At the GGA-PBEsol level, Ga substituting for Cd in MgCd3Te4 (space group P-43m) (1 in 12) (remark: doubtful) shows a net spin moment of the cell of 0.500 μB and a largest spin moment on one atom of 0.113 μB.
At the GGA-PBEsol level, the orthorhombic CoNiAl₃ (010) surface (space group Imm2) (3.6 Å film) shows a work function of 4.44 eV.
At the SCAN+rVV10 level, the rhombohedral Ti₂Se₃ (101̄1) surface (space group R3̄c) (10.3 Å film) shows an ionization energy of 5.10 eV.
At the r²SCAN level, the monoclinic AgP₃O₈ (110) surface (space group C2/m) (4.1 Å film) shows an ionization energy of 7.13 eV.
At the GGA-PBEsol level, trigonal AuCu₅Sn₆ (space group P3̄1m) (remark: without LO-TO splitting) shows a top optical phonon of 244 cm-1.
At the TPSS level, Ge substituting for W in scheelite-type BaWO4 (space group I41/a) (1 in 4) shows a net spin moment of the cell of 2 μB and a largest spin moment on one atom of 0.505 μB.
At the r²SCAN level, the monoclinic Ba₃Ga₂ (110) surface (space group C2/c) (18.4 Å film) shows a calculated band gap of 0.00 eV.
At the r²SCAN+rVV10 level, the (10-10) surface of V2Fe3Si (space group P63/mmc) (4.0 Å film) (remark: doubtful: it includes the strain energy of another functional's geometry) shows a surface energy of 3.05 J/m2.
At the HSE12s level, rhombohedral Lu₆TeO₁₂ (space group R3̄) shows a calculated band gap of 5.03 eV.
According to GGA-PBEsol, the (100) surface of La5In3 (space group I4/mcm) (12.7 Å film) has a surface energy of 1.02 J/m2.
According to PBEsol+SOC, a neutral vacancy on the strontium sublattice in tetragonal Rb₂SrCaAs₂ (space group P4̄m2) (24-atom cell) has a net spin moment of the cell of 1.953 μB, a largest spin moment on one atom of 0.163 μB and a largest orbital moment on one atom, in size of 0.014 μB.
At the EAM (force field) level, orthorhombic ZrPtPd₂ (space group Cmcm) (remark: without LO-TO splitting) shows a top optical phonon of 205 cm-1.
According to GGA-PBEsol, thortveitite-type cobalt pyrophosphate has a density of states within about 0.4 eV of the Fermi level of 0.544 states/eV per atom, a spin polarisation near the Fermi level of -99.58 % and a largest spin moment on one atom of 2.614 μB.
At the HSE12s level, TaN (space group P-62m) shows a density of states within about 0.4 eV of the Fermi level of 0.074 states/eV per atom.
According to r²SCAN, Mg substituting for Be in BeCdSe2 (space group I-42d) (1 in 8) has a lattice constant a of 5.766 Å, a lattice constant c of 11.01 Å, a mean distance from the doped site to its 4 nearest neighbours of 2.518 Å and a change in volume per atom of 2.776 %.
According to HSE06+D3, a two-dimensional crystal of trigonal cadmium iodide (space group P3̄m1) (1 layer) has a cleavage energy of 0.13 J/m2.
According to MS-PBEl, YLuSc2In2O (space group Cmcm) (remark: doubtful: it includes the strain energy of another functional's geometry) has an energy of formation of -1.21 eV/atom.
According to PET-OMat-S (machine-learned potential), the hexagonal iron carbodiimide (112̄0) surface (space group P6₃/mmc) (4.6 Å film) (remark: not the ground state) has a surface energy of 0.35 J/m2.
At the HSE level, the hexagonal Mg₄Pt₂GaSi (112̄0) surface (space group P6̄m2) (4.3 Å film) (remark: doubtful) shows a density of states within about 0.2 eV of the Fermi level of 0.531 states/eV per atom.
At the MACE-MPA-0 (machine-learned potential) level, the monoclinic Ir₃Zn₇ (100) surface (space group C2/m) (6.7 Å film) shows a surface energy of 1.53 J/m2.
At the HISS level, cubic Mg₄HfSnO₈ (space group F4̄3m) shows a calculated widest gap near the Fermi level of 5.599 eV and a calculated gap between filled and empty levels of 5.599 eV.
According to HSE, the (110) surface of LiMgN (space group F-43m) (3.5 Å film) has an ionization energy of 3.85 eV.
At the r²SCAN+SOC level, a neutral copper antisite on the silver site in tetragonal MgAgCu₂ (space group I4̄m2) (32-atom cell, from the pure elements) (remark: doubtful: it includes the strain energy of another functional's geometry) shows a defect formation energy of 0.02 eV.
According to r²SCAN+rVV10, monoclinic Mn₂CoS₂O₄ (space group Cm) (remark: doubtful: the cell and its end members may not have kept one structure) has an energy of mixing from Mn2CoO6 and Mn2CoS6 in the C2/m structure of 47.04 meV/atom.